## tetragonal Ag2Te (I4/mmm)
r²SCAN results
Hill-averaged shear modulus GH: 2.00 GPa
polycrystalline Young's modulus (Hill): 5.93 GPa
ΔE (vs. P21/c phase): 43.76 meV atom⁻¹
Hill-averaged Poisson ratio: 0.482
polycrystalline longitudinal sound velocity: 2.747 km/s
S-wave velocity of the polycrystalline material: 0.513 km/s

## NiBrI, two-dimensional crystal
PBE+U results
remark: doubtful
ionization potential (IP): 5.83 eV

## ScGa3O6 (R3)
MACE-MPA-0+D3(BJ) (machine-learned potential) results
c44: 71.44 GPa
Hill-averaged Poisson ratio: 0.319
polycrystalline longitudinal sound velocity: 7.208 km/s
S-wave velocity of the polycrystalline material: 3.713 km/s
Debye characteristic temperature from elastic data: 569.3 K

## infinite-layer CuCaO2
GGA-PBE results
ΔEf: -1.74 eV per atom

## tetragonal In3PSb2 (I-4m2)
GGA-PBE results
lattice parameter a: 4.535 Å
length of lattice vector c: 19.20 Å
ρ: 5.203 g/cm^3
mean nearest-neighbour distance: 2.748 Å
minimum first-shell distance around In: 2.659 Å
maximum distance from In to its first-shell neighbors: 2.839 Å

## Ga2B2AsSb3 (Pm)
GGA-PBEsol results
calculated electronic band gap: 0.00 eV

## trigonal ordered PbS0.5Se0.5 (P3m1)
GGA-PBEsol results
electron effective mass m*: 0.28 m_e

## Bi2Te2Se, two-dimensional crystal, in-plane εxx = εyy = +1.5%
r²SCAN results
directional harmonic mean hole mass ⟨1/mh*⟩⁻¹: 0.673 m_e
energy difference ΔE with respect to the unstrained lattice: 3.413 meV atom⁻¹
average in-plane stress σ2D (+ tensile, − compressive): 1.150 N/m

## tetragonal Ni3Co2Si10 (I4/mmm)
PET-OMat-S (machine-learned potential) results
remark: without LO-TO splitting
maximum zone-center phonon frequency (no LO-TO splitting): 391 1/cm

## orthorhombic ordered Ge0.375Si0.625 (Amm2), biaxially strained by +4.5% in the (001) plane
GFN1-xTB (tight binding) results
remark: without LO-TO splitting
maximum zone-center phonon frequency (no LO-TO splitting): 392 1/cm

## monoclinic Ga3PAsSb (Cm), fixed In3PAsSb cell
GGA-PBEsol results
mean nearest-neighbour distance: 2.595 Å
mean bond length between the Ga site and its 4 nearest neighbours: 2.671 Å

## TaRu2Al (P4/mmm)
PET-OMat-S (machine-learned potential) results
c44: 102.8 GPa
Hill-averaged Poisson ratio: 0.283
polycrystalline longitudinal sound velocity: 5.664 km/s
S-wave velocity of the polycrystalline material: 3.117 km/s
Debye characteristic temperature from elastic data: 421.0 K